First-principles data

GFN1-xTB (tight binding) run on hcp Ru (space group P63/mmc), +1.5% uniaxial strain along [11-20] (remark: without LO-TO splitting) finished: top optical phonon = 200 cm⁻¹
r²SCAN run on PdCs2H4 (space group P4_2/mnm), ε_[001] = +1.2%, uniaxial (remark: without LO-TO splitting) finished: top optical phonon = 1866 cm⁻¹
MACE-MPA-0 (machine-learned potential) run on aluminum thiophosphate (AlPS4) (space group I-4) (remark: without LO-TO splitting) finished: top optical phonon = 487 cm⁻¹
HSE06 run on AgLi3Te (space group P6_3/m) (remark: without LO-TO splitting) finished: top optical phonon = 335 cm⁻¹
PBE0 run on Ag2CaSnCl6 (space group R3) (remark: without LO-TO splitting) finished: top optical phonon = 229 cm⁻¹
PET-OMat-S (machine-learned potential) run on Ga3AlN4 (space group R3m), -1.6% uniaxial strain along [11-20] (remark: without LO-TO splitting) finished: top optical phonon = 758 cm⁻¹
rVV10 run on As2OSeS (space group P1), -0.8% (010) biaxial strain (remark: without LO-TO splitting) finished: top optical phonon = 657 cm⁻¹
r²SCAN run on Sn2ZrTiAs2 (space group P4mm), lattice fixed to that of TiZrSn2Sb2 (remark: without LO-TO splitting) finished: top optical phonon = 202 cm⁻¹